DFT results

## H-terminated Ge(100)-(2×1) with one H per dimer atom, reaction Ge-H* + SiH2Cl2 → Ge-SiH2Cl* + HCl (ligand exchange on a hydrogen-ended surface), surface cell area 1.28 nm²
HSE06-D3(BJ)//r²SCAN+rVV10 results
remark: not checked against measurements
adsorption energy before reaction, E(adsorbed) − E(separated): -0.44 eV
reaction energy after desorption of the gaseous product, relative to the separated reactants: 0.32 eV
energy of the adsorbed products relative to the separated reactants, before desorption: 0.06 eV
energy needed to release the adsorbed product into the gas phase: 0.26 eV

## SiO₂(101) (α-cristobalite) with 2.4 trimethylsiloxy groups and 2.4 OH per nm², reaction O-H* + ZnEt2 → O-ZnEt* + C2H6 (first ligand exchange), 1.63 nm² surface cell
RPBE//r²SCAN+rVV10 results
remark: not checked against measurements
E(pre-reaction complex) − E(surface) − E(gas-phase reactant): 0.89 eV
ΔE from infinitely separated reactants to infinitely separated products: -0.46 eV
reaction energy ΔEr before product desorption, referenced to the separated reactants: -0.09 eV
energy change on desorption of the product molecule (adsorbed → gas): -0.37 eV

## F-terminated Si(100)-(2×1) (one F per dimer atom), etch step (*Si)2(*SiF)SiF + HF(g) → (*Si)2SiF2 + *SiHF (HF breaking the Si-Si dimer bond; biaxially strained by +2%), 1.23 nm² supercell
HSE06-D3(BJ)//r²SCAN+rVV10 with a ωB97M-V cluster correction results
remark: not checked against measurements
E_ads = E(surface + reactant) − E(surface) − E(reactant): -0.35 eV

## β-Si3N4(0001) with 6.0 NH2 and 6.0 NH per nm², reaction N-H* + SnCl4 → N-SnCl3* + HCl (first ligand exchange), 1.50 nm² cell
rev-vdW-DF2//r²SCAN+rVV10 results
remark: not checked against measurements
E(pre-reaction complex) − E(surface) − E(gas-phase reactant): -1.04 eV
ΔE from infinitely separated reactants to infinitely separated products: 0.17 eV
reaction energy ΔEr before product desorption, referenced to the separated reactants: 0.12 eV
energy change on desorption of the product molecule (adsorbed → gas): 0.05 eV